Calculated properties

Germanium incorporated on the indium sublattice in ZnInGaO4 (space group R3m, No. 160) (modeled as ordered, q = +1 defects at 1E20/cm³, no phonon scattering by electrons or holes) was studied in PBEsol (partly with r²SCAN force constants) + T-matrix and Boltzmann transport (remark: the same calculation in r2SCAN missed its lab check on dopants that give free carriers; the real, disordered material conducts heat much less well), where its mean rate of pure mass-difference scattering of phonons by defects at 3 THz equals 9.2 ns⁻¹.